{"formula": "tetragonal CsPb2Cl5", "sg": "I4/mcm", "case": "at 1 GPa", "xc": "GLLB-SC", "theoretical Eg^dir [eV]": 6.227}